* t-KNbO3(001) (space group P4mm) between Rh-terminated RhAl(001) electrodes in short circuit, 16 cation-plane slab terminated by NbO2 at the bottom and KO at the top, RhAl electrodes (CsCl structure type) strained in-plane to the film, abrupt interfaces, single domain, P up (away from the bottom interface): r²SCAN+rVV10 (remark: not checked against measurements) bulk ⟨Δz⟩ (mean out-of-plane polar cation–anion offset) 0.14 Å
* gaseous CrCp(CO)2(NO), name: dicarbonyl(cyclopentadienyl)(nitrosyl)chromium: binary-encounter-Bethe (BEB) theory on G0W0 levels//ωB97X-D3(BJ) (remark: not checked against measurements) total electron-impact ionization cross section at 50 eV 22.6 Å², total electron-impact ionization cross section at 70 eV 24.6 Å², total electron-impact ionization cross section at 100 eV 24.7 Å², total electron-impact ionization cross section at 200 eV 20.6 Å², total electron-impact ionization cross section at 500 eV 12.6 Å², total electron-impact ionization cross section at 1000 eV 7.79 Å²
* luzonite Ga3AlAs4 (space group P-43m), Ca on Al's site, an ordered alloy: DD-RSH-CAM (remark: not converged with the cell's size; this method missed its lab check on levels) emission bandwidth at room temperature for electron capture by a center of charge 0 0.25 eV
* a-In–Ga–Zn–O with cation ratio In:Ga:Zn = 3:1:1, O atom (bonded to 2 In, 1 Ga and 1 Zn; 3.22 Å from the defect) at interstitial H (charge +1; as a hydroxyl; nearest metals Ga at 2.4 Å, In at 2.6 Å, Ga at 2.6 Å, In at 2.9 Å and In at 2.9 Å): LAK on r²SCAN geometries (remark: such values missed their lab check; a learned potential made the glass) NQCC C_Q for ¹⁷O -2.41 MHz
* hydroxylated α-Al2O3(0001) surface with 15.3 bridging OH groups per nm², C atom (in C8H17Cu2N2; bonded to 2 N and C) of the adsorbed product of the step O-H* + [Cu(iPr-amd)]2 → O-Cu2(iPr-amd)* + HiPr-amd (iPr-amd = N,N'-diisopropylacetamidinato), adsorbate coverage of 0.73 per nm²: HSE06 ΔSCF on r²SCAN+rVV10 geometries (remark: its lab check passed, but had no case like this; the product may have lower forms; less sure, as electrons probably drifted into a level that the hole pulls down) binding energy Eb of the carbon 1s level with respect to the vacuum level of the surface without adsorbates (calibrated to one measured line) 291.00 eV
* indium zinc oxide (amorphous, 1 In per 5 Zn), O atom (bonded to 3 In and 1 Zn; 3.13 Å from the defect) at an O vacancy holding one H (charge -1; as H on metal; the missing O was bonded to 2 In and 2 Zn; nearest metals Zn at 1.8 Å, In at 2.3 Å, In at 2.4 Å, Zn at 2.7 Å and Zn at 3.6 Å): r2SCAN (remark: such values missed their lab check; a learned potential made the glass; it may ionize in a larger cell; metals trap two of the electrons, and in HSE06 such forms are almost never as stable as charge +1; the sign means little, as η is near 1) NQCC C_Q for ¹⁷O -2.37 MHz, electric field gradient asymmetry parameter 0.99
* single NO molecule on a free-standing h-BN monolayer containing a ten-atom hole of two fused rings, with one H on each of its 8 rim atoms, the relaxed defect's two sides differ, and one is called the upper, in its physisorption well on the upper side on the way in: rev-vdW-DF2 on r²SCAN+rVV10 geometries total spin moment Ms 1 Bohr magnetons
* first transition state in the aqueous cleavage of the Si-Si bond of SiH3-SiH3 (a cluster model of silicon) by OH⁻, 1 further explicit water, etchant at 1 mol/L, associative path; at this point: Si-O forms: ωB97M-V/SMD//B3LYP-D4 Wiberg bond index of the Si–Si bond to the leaving group 1.01, partial charge on the central Si from IAO population analysis 0.43 e, IAO partial charge of the leaving silicon atom 0.39 e, forming-bond Si–O Wiberg index 0.11
* indium gallium oxide (amorphous, 1 In per 2 Ga), Ga atom (bonded to 5 O; 2.69 Å from the defect) at an O vacancy holding two H (charge +2; as one H on metal and a hydroxyl; the missing O was bonded to 2 Ga; nearest metals Ga at 1.8 Å, Ga at 2.0 Å, Ga at 2.7 Å, In at 3.3 Å and In at 3.5 Å): r2SCAN (remark: not checked against measurements; a learned potential made the glass; without the cell's charged background, about 0.2 eV higher per unit of positive charge; with the core hole its sign may differ) initial-state chemical shift of the Ga 1s binding energy from its mean in the defect-free film -0.04 eV, change in the atom's initial-state Ga 1s binding energy on introducing the defect 0.05 eV
* wurtzite AlN with silicon substituted on 6.25% of cation sites and a compensating cation-vacancy concentration of 2.08% of cation sites, (0001) thin film, in-plane biaxial strain +3%, one Al44Si3N48 quasirandom supercell, homogeneous ferroelectric switching along the path through the planar h-BN-like configuration: r2SCAN (remark: the same calculation in r2SCAN+rVV10 missed its lab check; real films switch at far lower fields) intrinsic coercive field from the maximum slope of the switching path, forward 24.2 MV/cm, Ec,int from the path's maximum slope, backward direction 24.3 MV/cm
* Al2Lu (space group Fd-3m), additional atom of lutetium, kick-out configuration on an Al site: RPBE + defect scattering theory (remark: not checked against measurements; less reliable, as a host atom has left its site) residual resistivity per atomic percent in the dilute limit 49.4 μΩ cm per at.%
* intermediate of the gas-phase abstraction NiCl2 + GeH3 → NiCl + GeH3Cl, doublet, with both the old and the new bonds: PBE0-D3(BJ)//ωB97X-D3(BJ) (remark: not checked against measurements) H_rel (298 K, separated reactants as zero) -151.3 kJ/mol
* aqueous cleavage of the Si-C bond of SiF3-CH2OH (a cluster model of a low-k film, as made or after a plasma) by HF, 3 additional explicit H₂O, etchant at 1 mol L⁻¹, alternative pathway (associative) rather than the lowest found: PBE0-D3(BJ)/SMD//B3LYP-D4 (remark: this method missed its lab check) effective activation Gibbs energy at 25 °C (maximum rise above the lowest preceding minimum, reactants included) 125.5 kJ/mol
* α-cristobalite SiO2(101) with 4.9 ≡Si-OH per nm² (one OH per surface Si bearing it), etch step (*O)2(*S)SiF + HF(g) + NH3(g) → (*O)(*S)SiF2 + *OH + NH3(g) (HF breaking the Si-O back bond, with NH3 as the proton's relay; S in place of one of the site's O neighbours), surface area of 1.63 nm² per cell: RPBE//r²SCAN+rVV10 (remark: not checked against measurements) reaction energy ΔE = E(separated products) − E(separated reactants) 0.38 eV, reaction energy from the separated reactants to the separated products, at the best site found -0.03 eV
* amorphous In2O3, In atom (with a share of the trapped electrons; neighbours O at 2.07, 2.19 and 2.27 Å; nearest metal In at 3.05 Å; 4.07 Å from the defect) at interstitial H (charge -1; as a hydroxyl; nearest metals In at 2.6 Å, In at 2.7 Å, In at 2.8 Å, In at 2.8 Å and In at 2.9 Å): r2SCAN (remark: a learned potential made the glass; metals trap two of the electrons, and in HSE06 such forms are almost never as stable as charge +1; includes a lasting rearrangement of the glass) ns(defect) − ns(no defect) within the same atom's sphere 0.15
* polar orthorhombic (Pca21) Hf0.5Zr0.5O2, (011) film at +3% biaxial strain, one quasi-random Hf16Zr16O64 cell, uniform polarization reversal through the tetragonal structure: PBEsol (remark: not checked against measurements; the tetragonal structure is distorted) activation barrier for ferroelectric switching 51.7 meV per formula unit, half the switched polarization along c 44.8 μC cm⁻²
* amorphous InGaZnO4 of low density (4.75 g/cm³), O atom (neighbours Ga at 1.85 Å (which has 4 O), Zn at 1.99 Å (4 O), In at 2.04 Å (5 O)), defect-free, quenched sample 6, 1 eV broadening, energy scale calibrated to ZnO's measured peak: r²SCAN with half a core hole (remark: such values missed their lab check; a learned potential made the glass) onset energy of the oxygen K-edge NEXAFS spectrum at the 0.25 Mb level 531.78 eV, E_centroid (O K-edge XAS, 528–548 eV) 538.83 eV, oxygen K-edge absorption peak energy (1st of 3 peaks) 535.4 eV, hν at the 2nd of 3 O K-edge absorption maxima 538.3 eV, E_peak (O K-edge absorption, peak 3 of 3) 545.2 eV
* rutile GeO2 (space group P42/mnm), Fe on Ge's site, in its lowest form at each charge: HSE06 (remark: not checked against measurements) defect relaxation volume in charge state +1 at EF = E_VBM -0.5 Å^3, charge-state +1 relaxation volume, Fermi level pinned to the conduction band edge 8.0 Å^3
* F adsorbed on clean Au(100), coverage 0.7 nm⁻², surface area of 1.34 nm² per cell: r²SCAN+rVV10 mean Bader charge of added F bonded to 2 Au -0.65 e, mean F-Au bond length for added F bonded to 2 Au 2.201 Å
* a-In–Ga–Zn–O with cation ratio In:Ga:Zn = 3:2:1, O atom (bonded to 2 In and 2 Ga; 3.90 Å from the defect) at interstitial H (charge +1; as a hydroxyl; nearest metals Zn at 2.3 Å, Ga at 2.4 Å, In at 2.6 Å, Ga at 3.0 Å and In at 3.0 Å): r2SCAN (remark: such values missed their lab check; a learned potential made the glass) NQCC C_Q for ¹⁷O -1.99 MHz, electric field gradient asymmetry parameter 0.86
* ordered Mg0.125Zn0.875Se (space group F-43m), B-on-Mg substitution (B_Mg), ordered phase of the alloy: HSE06 shortest B–Se bond length, q = +1 2.12 Å, off-centre displacement of the B atom at charge +1 0.00 Å
* cubic scandia, vacancy–H complex (V_Sc–H_i), charge 0, on the Sc site with 6 O at 2.08 to 2.16 Å, atom: O with 1 O at 1.51 Å and 3 Sc at 2.17 to 2.31 Å, 4.3 Å from the defect: r2SCAN O Bader charge q (ground state) -0.79 e, change in O Bader charge relative to the perfect crystal 0.59 e
* gaseous CBr2, name: dibromomethylene: binary-encounter-Bethe (BEB) theory on G0W0 levels//ωB97X-D3(BJ) (remark: not checked against measurements) total electron-impact ionization cross section at 10 eV 0.0507 Å², total electron-impact ionization cross section at 12 eV 0.576 Å², total electron-impact ionization cross section at 15 eV 2.10 Å², total electron-impact ionization cross section at 20 eV 4.68 Å², total electron-impact ionization cross section at 30 eV 7.89 Å², total electron-impact ionization cross section at 50 eV 10.1 Å²
* Zr4Al3 (space group P6/mmm), randomly placed Zr atoms on Al sites, 6.2 per 100 lattice sites, or 14% of the Al sites, atoms at rest, averaged over directions: r²SCAN + Kubo-Greenwood on PBEsol geometries residual (zero-temperature) resistivity 118 μΩ-cm, ρ_res/c (c = defect concentration) 19 μΩ cm per % of sites